Within HSEsol, a (110) film of Ba5Mg4Ga (about 9 Å thick ({110} on the underlying cubic axes), with Sn for the outermost Ga) is found to have a calculated VBM–CBM gap of 0.00 eV.
Within r²SCAN, In substituting for Bi in Ca4Bi2Sb (I-42d) (1 in 8) is found to have a lattice constant a of 9.625 Å, a cell parameter along the c axis of 9.643 Å and a volume change per atom of 1.340 %.
A neutral vacancy on the Li sublattice in LiPdH (No. 123) (48-atom supercell) was studied in r²SCAN, where its average nearest-neighbor outward relaxation at the defect site equals -0.056 Å and its greatest distance moved by any host atom equals 0.222 Å.
Within r²SCAN, ordered Rb₀.₅Na₂.₅As (No. 71) (remark: doubtful: the gap is so narrow that the bands may be inverted) is found to have a directional harmonic mean hole mass ⟨1/mh*⟩⁻¹ of 0.187 m₀.